DFT results

amorphous Ga-Zn oxide (Ga:Zn = 5:1), Ga atom (bonded to 5 O; to 4 O without the defect; 2.45 Å from the defect) at interstitial H (charge -1; as a hydroxyl; nearest metals Ga at 2.4 Å, Ga at 2.5 Å, Ga at 2.9 Å, Ga at 3.0 Å and Ga at 3.2 Å) | r2SCAN (remark: such values missed their lab check; a learned potential made the glass; metals trap two of the electrons; includes a lasting rearrangement of the glass) | C_Q(⁷¹Ga): -7.1 MHz | η_Q: 0.66
amorphous GaZnO_x (Ga/Zn = 2/1), Ga atom (with a share of the trapped electrons; neighbours O at 1.87, 1.94 and 1.95 Å; nearest metal Zn at 2.33 Å; 5.92 Å from the defect) at interstitial H (charge -1; as a hydroxyl; nearest metals Zn at 2.3 Å, Ga at 2.4 Å, Zn at 2.9 Å, Ga at 2.9 Å and Ga at 3.1 Å) | LAK on r2SCAN geometries (remark: such values missed their lab check; a learned potential made the glass; metals trap two of the electrons; includes a lasting rearrangement of the glass) | C_Q(⁷¹Ga): -26.3 MHz | η_Q: 0.17
amorphous Ga2O3 (a-Ga2O3), Ga atom (bonded to 5 O; 2.82 Å from the defect) at an O vacancy (charge +2; the missing O was bonded to 3 Ga; nearest metals Ga at 1.7 Å, Ga at 2.1 Å, Ga at 2.8 Å, Ga at 3.1 Å and Ga at 3.6 Å) | HSE06 on r2SCAN geometries (remark: such values missed their lab check; a learned potential made the glass; includes a lasting rearrangement of the glass; the sign means little, as η is near 1) | C_Q(⁷¹Ga): 34.0 MHz
amorphous InGaO_x (In/Ga = 1/5), Ga atom (bonded to 4 O; to 5 O without the defect; 2.16 Å from the defect) at an O vacancy with two H 4.0 and 5.8 Å away (charge +2; as one H on metal and a hydroxyl; the missing O was bonded to 3 Ga; the metals nearest to the vacant site are Ga at 2.1 Å, Ga at 2.2 Å, Ga at 2.6 Å, Ga at 2.8 Å and Ga at 3.0 Å) | HSE06 on r2SCAN geometries (remark: such values missed their lab check; a learned potential made the glass; includes a lasting rearrangement of the glass) | C_Q(⁷¹Ga): -23.0 MHz